Computed values

[LDA] Sc5AsTe5 (C2/m, no. 12): density of states within about 0.4 eV of the Fermi level = 0.419 states/eV per atom
[HSE06] BaZrIr (P4/nmm, no. 129), neutral vacant Ba site (Va_Ba), 24 atoms/cell: density of states within about 0.4 eV of the Fermi level = 0.713 states/eV per atom